NaYMg2Cd4Te8 (P-3m1, no. 164) by DFT (r2SCAN) -> modulus of elasticity in shear 14 GPa, Young modulus 37 GPa
BeAl4S7 (C2/m) by DFT (r2SCAN) -> modulus of elasticity in shear 46 GPa, Young modulus 117 GPa
TlNbO2F2 (Pc) by r2SCAN+rVV10 -> modulus of elasticity in shear 22.8 GPa, Young modulus 60.5 GPa
YTc3Si2 (Cmcm) by r2SCAN+rVV10 -> modulus of elasticity in shear 83 GPa, Young modulus 214 GPa
SrTiN2 (P4/nmm, no. 129) by DFT (r2SCAN) -> modulus of elasticity in shear 56 GPa, Young modulus 148 GPa
Sc3Sb2S (P-3m1, no. 164) by r2SCAN+rVV10 -> modulus of elasticity in shear 50 GPa, Young modulus 124 GPa
NaB12 (I-42m) by DFT (r2SCAN) -> modulus of elasticity in shear 118 GPa, Young modulus 296 GPa
Tl2Mo4O13 (P63, no. 173) by r2SCAN+U -> modulus of elasticity in shear 15 GPa, Young modulus 39 GPa